[MACE-MPA-0 (machine-learned potential)] TaNb₃Se₈ [P2/m, #10], -0.75% [100] uniaxial strain: volume = 22.2 Å³ per atom
[EAM (force field)] Fe₃AuNi₈ [Pmmm, #47]: shear modulus (Hill average) = 57.48 GPa, Young's modulus (Hill average) = 152.8 GPa, Poisson's ratio (Hill average) = 0.330, longitudinal speed of sound in a polycrystal = 4.759 km/s, transverse speed of sound in a polycrystal = 2.400 km/s, elastic Debye temperature = 354.3 K
[MACE-MPA-0 (machine-learned potential)] PbTi₂SiO₆ [P4/mmm, #123]: energy of formation = -2.13 eV per atom
[DFT (LDA)] LiAuTaCl6 [R3]: density of states within about 0.2 eV of the Fermi level = 0.609 states/eV per atom
[PW91] Ti₃SnO₈ [R-3, #148]: hole mass (harmonic mean over directions) = 0.769 m_e
[revTPSS] CsCu₂F₃ [Cmcm, #63]: mean electron mass = 1.47 electron masses
[SevenNet-l3i5 (machine-learned potential)] NaAgO [I4/mmm, #139], input structure in space group I4/mmm: energy of formation = -0.82 eV per atom
[AM05] rutile zinc fluoride: computed band gap = 3.45 eV [experiment: band gap 7.0 eV]